niobium monocarbide in P63/mmc, hexagonal by HSE06 hybrid DFT → theoretical band gap 0.00 eV [measured: NbC (NaCl type, Fm-3m): band gap = 0 eV (a metal, no gap)]
FePSe in P21/c, monoclinic by r2SCAN meta-GGA (remark: doubtful: the gap is so narrow that the bands may be inverted) → hole mass (harmonic mean over directions) 1.071 m_e
Pt6Mn5Fe in C2/m by r2SCAN meta-GGA (remark: not the ground state) → density of states within about 0.4 eV of the Fermi level 0.465 states/eV per atom, spin polarisation near the Fermi level -22.26 %, largest spin moment on one atom 4.103 μB
MgC2 in P42/mnm, +1.5% biaxial strain in the (100) plane by PET-OMat-S (machine-learned potential) → volume 13.1 Å³/atom
Lu4P3Bi in Pm-3m, cubic by vdW-DF2 → bulk modulus 72 GPa
cadmium beryllium mercury telluride CdBe2HgTe4 in I-42m, tetragonal by DD-RSH-CAM → theoretical smallest direct gap 2.006 eV
strontium copper oxide SrCu3O4 in P4/mmm, tetragonal by MS1 (remark: doubtful) → spin polarisation near the Fermi level -0.66 %
C2H18CdN2O12S2 in P-1, triclinic, at 1 GPa by DD-RSH-CAM+SOC → theoretical smallest direct gap 10.11 eV
Ga3ZnAsTe4 in P1, triclinic by r²SCANh → theoretical band gap 1.59 eV
Sn3TiS6Te2 in P3m1, trigonal by DFT-LDA → density of states within about 0.4 eV of the Fermi level 0.294 states/eV per atom
CsCrTe2 in R3m, +1% biaxial strain in the (0001) plane, other dimensions held by DFT (PBEsol) (remark: doubtful) → hole mass (harmonic mean over directions) 1.940 m_e
sodium silver antimonide Na3Ag3Sb2 in R-3m, rhombohedral by MACE-MPA-0 (machine-learned potential) → formation energy -0.28 eV/atom
K2CsAsO4 in I-42m, tetragonal, +1% uniaxial strain along [110] by r2SCAN meta-GGA (remark: doubtful) → hole mass (harmonic mean over directions) 3.546 m_e
Ta2SrP2O11 in Cm, monoclinic by PET-MAD-S 1.6 (machine-learned potential) → lowest optical phonon at the zone centre (negative if imaginary) -85.23 cm⁻¹
silicon ditelluride in I4/mcm, tetragonal, at 1.5 GPa by SCAN → theoretical band gap 0.00 eV
potassium aluminum indium antimonide K2AlInSb2 in Cm, monoclinic by PET-MAD-S 1.6 (machine-learned potential) → volume 34.6 Å³/atom